Q: What does r2SCAN+D4 give for BiGeTe3 (space group R-3)?
A: The interlayer sliding barrier is 1.65 meV Å⁻² and the energy barrier for interlayer sliding at the more resistant gap if two exist is 1.65 meV Å⁻².